Ga4Al3PAs6 (space group R3m)
functional: CHGNet 0.3.0 (machine-learned potential)
V/N: 23.2 Å^3/atom